GGA-PBE run on HfTaC2 in P2/m, +1.2% uniaxial strain along [100] finished: density of states within about 0.4 eV of the Fermi level = 0.260 states/eV per atom, energy relative to the unstrained cell = 2.371 meV/atom, uniaxial stress, positive in tension = 5.602 GPa